With DFT (PBEsol), we obtain for Y4AgAl3 in Pmmm a mean density of states in a window of roughly ±0.2 eV centred on EF of 0.652 states/eV per atom, a Voigt–Reuss–Hill shear modulus of 34.72 GPa, a VRH-averaged elastic modulus E of 89.28 GPa, a νH of 0.286, a speed of sound (longitudinal, polycrystalline) of 4.840 km/s and a polycrystalline transverse sound velocity of 2.651 km/s.
With HSE06 hybrid DFT, we obtain for Ac1 Cs2 La1 S3 Te1 in Pm, #6 a calculated lowest direct bandgap of 2.708 eV.